Crystal & System & Method & Remark & Result \\
\hline
amorphous In-Zn oxide (In:Zn = 1:2) & metal atom (of those within 4 Å) whose 1s level changes most at interstitial H (charge +1) & HSE06 ΔSCF on r2SCAN geometries & not checked against measurements; a learned potential made the glass; some sites aren't minima in HSE06; some sites include a lasting rearrangement of the glass & intersite spread in the chemical shift of the Zn 2p photoelectron binding energy (1σ, restricted to the 21 sites where that atom is Zn) 0.24 eV \\
[Au(NO$_{3}$)(H$_{2}$O)$_{3}$]²⁺ + NO$_{3}$⁻ = [Au(NO$_{3}$)$_{2}$(H$_{2}$O)$_{2}$]⁺ + H$_{2}$O (aqueous) & ligand, in any protonation state: nitrate & ωB97M-V/SMD//B3LYP-D4 with no outer waters & this method missed its lab check; the method's mean absolute error on like measurements is 9.3 log units & base-10 logarithm of the binding constant K at 25 °C 9.1; standard reaction free energy ΔG° at 25 °C -52.1 kJ mol⁻¹ \\